First-principles data

[r²SCAN on HSE06 geometries] wurtzite gallium mononitride (P63mc), cadmium substituting for gallium next to iron substituting for gallium, charge -1, spin 5/2, about Cs symmetry, nucleus: Fe with 4 N at 1.90 to 1.99 Å, part of the defect and with the most spin (remark: transition-metal guests' couplings missed their lab check; the orbital term is left out, and may be large): isotropic component of the ⁵⁷Fe A tensor = -10.7 MHz, iron-57 axial hyperfine constant (A∥ − A_iso)/2 = -0.22 MHz